Calculated properties

Sc2CSe (space group P63/mmc); DFT (PBEsol); compression modulus: 125 GPa